Crystal  Symmetry  System  Functional  Remark  Result
amorphous In-Ga oxide (In:Ga = 1:5)  -  O atom (bonded to 1 In and 2 Ga; 2.98 Å from the defect) at an O vacancy holding one H (charge +1; as H on metal; the missing O was bonded to 1 In and 2 Ga; nearest metals Ga at 1.6 Å, In at 2.3 Å, Ga at 2.7 Å, Ga at 2.9 Å and Ga at 3.2 Å)  r2SCAN  not checked against measurements; a learned potential made the glass; includes a lasting rearrangement of the glass; without the cell's charged background, about 0.2 eV higher per unit of positive charge; with the core hole its sign may differ  initial-state O 1s binding-energy shift (relative to its element's mean in the defect-free film) 0.74 eV; initial-state O 1s binding-energy shift (relative to the same atom without the defect) 0.38 eV
wurtzite GaN  P63mc  K on Ga's site, charge -1, spin 1/2, about Cs symmetry, nucleus: Ga with 4 N at 1.93 to 1.96 Å, 1.96 Å from the atom with the most spin  r2SCAN on HSE06 geometries  -  quadrupole coupling eQVzz/h of ⁶⁹Ga 19.2 MHz; net spin on the atom (in its Voronoi cell) -0.005 electrons
amorphous In-Ga-Zn-O (In:Ga:Zn = 2:1:3)  -  Zn atom (bonded to 4 O; to 5 O without the defect; 3.95 Å from the defect) at an O vacancy holding one H (charge +1; as H on metal; the missing O was bonded to 1 Ga and 3 Zn; nearest metals Zn at 1.8 Å, Zn at 2.0 Å, Zn at 2.3 Å, Ga at 2.9 Å and Zn at 3.4 Å)  r2SCAN  not checked against measurements; a learned potential made the glass; without the cell's charged background, about 0.2 eV higher per unit of positive charge; with the core hole its sign may differ  initial-state Zn 1s binding-energy shift (relative to its element's mean in the defect-free film) -0.09 eV; initial-state Zn 1s binding-energy shift (relative to the same atom without the defect) 0.14 eV
aqueous cleavage of the Si-Ge bond of Si(OH)2-Ge on an edge of a ten-atom cage cut from silicon and capped with H, as on a (100) face, with Si elsewhere (a cluster model of SiGe) by OH⁻  -  plus 3 explicit H2O, etchant conc. 1 M, proceeding associatively  LC-ωPBE-D3(BJ)/SMD//B3LYP-D4  this method missed its lab check  Gibbs energy of the reactant complex relative to the separated reactants (25 °C) -20.4 kJ/mol; Gibbs energy of the first transition state relative to the separated reactants (Si-O forms, 25 °C) 45.9 kJ/mol; Gibbs energy of the first intermediate relative to the separated reactants (adduct, 25 °C) 8.5 kJ/mol; Gibbs energy of the second intermediate relative to the separated reactants (with the bond broken and a new group on the center, 25 °C) -31.3 kJ/mol; Gibbs energy of the third transition state relative to the separated reactants (H transfer, 25 °C) -10.3 kJ/mol; Gibbs energy of the product complex relative to the separated reactants (25 °C) -79.7 kJ/mol
4H-SiC  P63mc  B on Si's site next to C on Si's site, 4H polytype, charge 0, C1 symmetry, atom: the defect's B, with 3 C as neighbours  r2SCAN  further local modes may be missing  single-atom (Einstein) wavenumber (stiffest axis, with all other atoms held) 751 cm-1; single-atom (Einstein) wavenumber (middle axis, with all other atoms held) 740 cm-1; single-atom (Einstein) wavenumber (softest axis, with all other atoms held) 542 cm-1
the product complex of the gas-phase ligand exchange TaHBr4 + AlH3 → TaH2Br3 + AlH2Br  -  singlet  PBE0-D3(BJ)//ωB97X-D3(BJ)  not checked against measurements  enthalpy at 298 K relative to the separated reactants -167.0 kJ/mol
silicon monovacancy near the interface of Si<sub>3</sub>N<sub>4</sub> with the (001) face of silicon  -  5.4 Å into the Si from interface 1, at a site bonded to 4 Si  HSE06  one site in one model  net spin moment (charge state -1) 1 μB; shortest distance across the vacancy, Si-Si (charge state -1) 2.65 Å; largest Hirshfeld spin of one atom, on Si (charge state -1) 0.21 μB
Pb2ZrTiO6  R3m  interstitial Pt  HSE06  -  distance from the Pt atom to its nearest neighbour, O (charge +4) 2.01 Å; distance from the Pt atom to its nearest neighbour, O (charge +3) 2.03 Å; distance from the Pt atom to its nearest neighbour, O (charge +2) 2.03 Å
amorphous gallium-zinc oxide (2:1 Ga:Zn)  -  Ga atom (bonded to 4 O; 3.48 Å from the defect) at interstitial H (charge -1; as H on metal; nearest metals Zn at 1.7 Å, Ga at 1.7 Å, Ga at 2.8 Å, Ga at 3.0 Å and Ga at 3.4 Å)  LAK on r2SCAN geometries  such values missed their lab check; a learned potential made the glass; usually not the lowest form at this charge  quadrupole coupling C_Q of ⁷¹Ga -17.3 MHz
2H-aluminum nitride  -  complex of Ga replacing Al and C replacing N, charge 0, spin 1/2, about C1 symmetry, nucleus: N with 4 Al at 1.89 to 1.92 Å, 3.01 Å from the atom with the most spin  HSE06  -  isotropic ¹⁴N hyperfine coupling a 6.90 MHz; axial ¹⁴N hyperfine coupling b (A∥ = a + 2b) 3.18 MHz; quadrupole coupling eQVzz/h of ¹⁴N 0.32 MHz; field-gradient asymmetry η 0.45; net spin on the atom (in its Voronoi cell) 0.058 electrons; net s spin on the atom (in its PAW sphere) 0.003 electrons
protonolysis channel of the gas-phase MoF<sub>6</sub> + CH<sub>3</sub>C(O)OH reaction leading to Mo(CH<sub>3</sub>C(O)O)F<sub>5</sub> + HF  -  -  PW6B95-D3(BJ)//ωB97X-D3(BJ)  the same calculation in ωB97M-V missed its lab check on activation energies  activation enthalpy at 298 K (from separated reactants, singlet path) 28.2 kJ/mol
amorphous indium-zinc oxide (1:2 In:Zn)  -  Zn atom (bonded to 4 O; 3.51 Å from the defect) at interstitial H (charge +1; as a hydroxyl; nearest metals Zn at 2.3 Å, Zn at 2.5 Å, Zn at 2.5 Å, In at 2.6 Å and Zn at 2.7 Å)  r2SCAN  not checked against measurements; a learned potential made the glass; without the cell's charged background, about 0.2 eV higher per unit of positive charge; with the core hole its sign may differ  initial-state Zn 1s binding-energy shift (relative to its element's mean in the defect-free film) -0.14 eV; initial-state Zn 1s binding-energy shift (relative to the same atom without the defect) 0.00 eV
gaseous BMe2(NEt2)  -  name: (diethylamino)dimethylborane  binary-encounter-Bethe (BEB) theory on G0W0 levels//ωB97X-D3(BJ)  this method missed its lab check  peak total electron-impact ionization cross section 22.7 Å²
amorphous Zn2SiO4  -  reaction Si-O + H2 → Si-H + H-O of one molecule with one Si-O bond, at one 1.68 Å bond picked as typical, with the attacked Si bonded to 4 O, and the leaving O to 1 Si and 3 Zn at angles of 87°, 108° and 108° to the bond  r2SCAN+rVV10  not checked against measurements; a learned potential made the glass; the search is unsure in glasses with a metal  energy of the molecule beside the bond before it reacts (relative to the free gas and the empty glass) 0.04 eV
isolated Ti adatom on Rh(110)  -  -  transition-state theory on PBEsol  the same calculation in r2SCAN+rVV10 missed its lab check on barriers; the adatom is metastable, as it's lower once it enters or rearranges the surface  rate per path of hopping in the second easiest direction (25 °C) 1e-09 s⁻¹; rate per path of hopping in the second easiest direction (100 °C) 1.8e-05 s⁻¹; rate per path of hopping in the second easiest direction (250 °C) 1.2 s⁻¹; rate per path of hopping in the second easiest direction (400 °C) 560 s⁻¹
loss of one Cl atom from adsorbed MoOCl<sub>3</sub> to the Mo(110) surface, leaving MoOCl<sub>2</sub>* and Cl*, at an aluminum precoverage of 14.3 atoms per nm²  -  lateral cell area: 1.12 nm²  harmonic transition-state theory on optB88-vdW//rev-vdW-DF2  the same calculation in rev-vdW-DF2 missed its lab check on clean surfaces' barriers; may be too fast, as any rise to the separated fragments isn't counted  log10 of the reaction probability per collision from the gas (300 °C) 0.0
the reaction Si3H8* → SiH3SiH2SiH2* + H* on Si-terminated NbSi2(10-12) precovered with 16.9 Nb per nm²  -  1.53 nm² cell  optB88-vdW//rev-vdW-DF2  the same calculation in rev-vdW-DF2 missed its lab check on clean surfaces' barriers; the surface itself rearranges; the layer rearranges into a lower form than its reference; the layer is metastable; no saddle, as the path falls straight to the products; a reactant or product has no intact minimum; further bonds break past the saddle  energy of the proposed path's top relative to the gas-phase reactant -2.38 eV
zinc interstitial in amorphous Cu<sub>50</sub>Ta<sub>50</sub>  -  starting positions at the largest voids, after relaxation, mean over sites  RPBE on r2SCAN geometries  not checked against measurements; a learned potential made the glass  solution energy (against bulk Zn) 0.38 eV; solution energy at the easiest hop's saddle (against bulk Zn) 1.15 eV
Ge on Hf's site near the interface of monoclinic HfO2(001) on amorphous SiO2  -  interface 2 + 0.5 Å into m-HfO<sub>2</sub>, 7 oxygen neighbours  HSE06  one site in one model; involves a charge at which the stack's own anions bond to each other; this method missed its lab check; includes rebonding  mass-weighted displacement ΔQ between the charge states (+2/0) 9.1 amu^½ Å
ordered Mg<sub>0.25</sub>Zn<sub>0.75</sub>Se  P-43m, #215  Be replacing Mg, ordered alloy, at the chemical-potential limit that minimizes the defect formation energy, μ_Be = -0.17 eV and μ_Mg = -1.24 eV referenced to the elements  r2SCAN with HSE06 band edges  not checked against measurements  formation energy with Fermi level at valence band top (charge +2) 0.60 eV; formation energy with Fermi level at valence band top (charge 0) 0.09 eV; formation energy with Fermi level in mid gap 0.09 eV
dissociation of adsorbed WOCl<sub>4</sub> into WOCl<sub>3</sub>* and Cl* on Si-terminated WSi<sub>2</sub>(112) (tetragonal phase) bearing 4.8 CH<sub>3</sub> per nm²  -  lateral cell area: 1.24 nm²  rev-vdW-DF2  the surface itself rearranges; the layer rearranges into a higher form than its reference, and a lower one may exist; DFT didn't follow the whole path  W-Cl distance in the transition state (breaking bond) 2.49 Å; magnitude of the transition state's imaginary frequency (rigid slab) 23 cm-1; net Bader charge on the adsorbate in the transition state -1.18 e; zero-point correction to the forward barrier -0.02 eV
gaseous CCl3O  -  name: trichloromethoxy radical  binary-encounter-Bethe (BEB) theory on G0W0 levels//ωB97X-D3(BJ)  not checked against measurements  electron-impact ionization rate coefficient (Maxwellian electrons, kT = 2 eV) 1.6e-16 m³/s; electron-impact ionization rate coefficient (Maxwellian electrons, kT = 3 eV) 1.8e-15 m³/s; electron-impact ionization rate coefficient (Maxwellian electrons, kT = 5 eV) 1.4e-14 m³/s; electron-impact ionization rate coefficient (Maxwellian electrons, kT = 10 eV) 8.1e-14 m³/s
5-fold site of α-AlF<sub>3</sub>(01-12)  -  reaction Al* + 3 F* + CH3COOH(g) → Al vacancy + AlF2(CH3COO)(g) + HF(g) at a top Al atom (originally bonded to 5 F), A = 1.92 nm² per surface cell  r2SCAN+rVV10  this method missed its lab check on which materials etch  overall reaction energy per atom removed 5.19 eV
diffusion of the pair of substitutional Cl and a vacancy on Si sites along the coincidence interface of tetragonal WSi2(110) with Ti-terminated TiN(111)  -  matched at 4:9 surface cells, rotated by 0.2°, TiN strained by 1.2% and 0.4%  r2SCAN  this method missed its lab check; an idealized interface  segregation energy from the same defect in bulk WSi2 (negative if bound) -2.47 eV